First-principles data

With HSE, we obtain for Li2PbF6 (space group P321) a calculated Eg of 5.49 eV.

Calculations on BeZnTe₂ (space group Pm) (ordered, space group Pm, 50% unlike pairs) with DFT-LDA yield a calculated Eg of 1.93 eV.

With r²SCAN, we obtain for Ca₃In₂O₆ (space group I4/mmm) (pressure: 3 GPa) a calculated Eg of 1.60 eV.

Calculations on ordered BeSiP₀.₅As₁.₅ (space group C2) with DD-r2SCANH yield a calculated Eg of 1.68 eV.

Calculations on Hf₂TiS₄Se₂ (space group P3̄m1) (same cell size and shape as Hf₂SnS₄Se₂) with rev-vdW-DF2 yield a calculated Eg of 0.00 eV.

With PBEsol0, we obtain for calcium metaniobate (CaNb₂O₆) (space group C2/m) a calculated Eg of 5.97 eV.

Calculations on In3GaSe3S (space group Cm) (+1% biaxial strain in the (100) plane) with HSE06+D3 yield a calculated Eg of 1.25 eV.

Calculations on TlAsH₄ (space group C2) with DD-r2SCANH yield a calculated Eg of 1.23 eV.

Calculations on SnSeO₅ (space group C2/c) with DSH yield a calculated Eg of 5.39 eV.

Calculations on La₂Pd₂In (space group P4/mbm) with HSE yield a calculated Eg of 0.00 eV.

With TM, we obtain for pentavanadium octasulfide (V₅S₈) (space group C2/m) a calculated Eg of 0.00 eV.

With PBE0-1/3, we obtain for yttrium(III) fluoride (YF₃) (space group Pmmn) a calculated Eg of 11.04 eV.

With rVV10, we obtain for SnTaNbTe₆ (space group Cm) a calculated Eg of 0.00 eV.

With HSE, we obtain for MgNiO₂ (space group Pmmm) a calculated Eg of 4.73 eV.

With HSEsol, we obtain for Mg4Zn3CdSe8 (space group C2) a calculated Eg of 2.70 eV.

With r²SCAN, we obtain for Hf3Ta2WN6 (space group P3m1) (+3% uniaxial strain along [11-20]) a calculated Eg of 0.00 eV.